At the PBEsol level, substitutional B on the C site in rhombohedral Fe3C (R-3c) (1 of 8 replaced) shows a unit-cell edge length a of 4.567 Å, a unit-cell edge length c of 12.85 Å, an average bond length at the dopant site (6 nearest neighbors) of 1.939 Å and a change in average atomic volume of 0.630 %.

According to B3PW91, monoclinic K2NH5 (Cm) has a calculated bandgap energy of 5.13 eV.

At the r2SCAN level, the orthorhombic MgY3Ir2RhZn2(010) surface (Amm2) (6.2 Å thick) shows a vacuum work function of 3.15 eV.

At the r2SCAN level, orthorhombic Sc3TiPd4 (Fmmm) shows a density of states N(E) averaged over approximately EF ± 0.4 eV of 0.857 states/eV per atom.

According to HSE06, monoclinic Li4Si2Se5S (Cm) (remark: doubtful: it includes the strain energy of another functional's geometry) has a formation energy per atom of -1.01 eV atom⁻¹.

At the r2SCAN level, the tetragonal MoPt(101) surface (P4/mmm) (11.3 Å thick) shows a calculated bandgap energy of 0.00 eV.

According to SOGGA, the tetragonal Pd4Ag5(001) surface (I4/mmm) (7.9 Å thick) (remark: doubtful) has a density of states N(E) averaged over approximately EF ± 0.2 eV of 0.649 states/eV per atom.

At the r2SCAN level, substitutional Ag on the Rh site in tetragonal RhPdZnAl (P4mm) (1 of 8 replaced) (remark: doubtful: the cell may not be fully relaxed) shows a unit-cell edge length a of 3.033 Å and a unit-cell edge length c of 5.981 Å.

According to TM, Au substituting for Hg (site 3 of 5) in CdHg5Te6 (P1) (1 in 10) has a calculated energy gap between occupied and unoccupied states of 0.000 eV.

At the r2SCAN level, substitutional vanadium on the Mn site in tetragonal MnCoPd3Ni3 (P4mm) (1 of 4 replaced) (remark: doubtful) shows a substitution energy of 0.38 eV.

At the LDA level, a neutral Sc-on-Pt antisite (site 2 of 2) in tetragonal ScPt2Zn (I-4m2) (36-atom supercell) shows a density of states N(E) averaged over approximately EF ± 0.4 eV of 0.363 states/eV per atom.

At the r2SCAN level, the rhombohedral LaAg2Zn(11-20) surface (R-3m) (11.4 Å thick) shows a surface energy σ of 0.98 J/m^2.

At the r2SCAN+SOC level, the monoclinic PtPdIn(010) surface (C2/m) (8.2 Å thick) shows a vacuum work function of 4.66 eV.

According to PBEsol, monoclinic Ni8Au3 (C2/m) has a formation energy per atom of 0.08 eV atom⁻¹.

At the r2SCAN+rVV10 level, the cubic RhNiCuZn(110) surface (F-43m) (6.1 Å thick) shows a density of states N(E) averaged over approximately EF ± 0.2 eV of 0.783 states/eV per atom, a spin polarisation of the electronic states near the Fermi level of -55.62 % and a highest spin magnetic moment among all atomic sites of 0.690 μ_B.

According to PBEsol, orthorhombic NaCa3Bi2H (Immm) has an orientationally averaged effective hole mass (harmonic average) of 0.355 m0, a G_VRH of 26.97 GPa, an aggregate Young's modulus Y (VRH) of 65.05 GPa, a νH of 0.206 and a speed of sound (longitudinal, polycrystalline) of 3.769 km s⁻¹.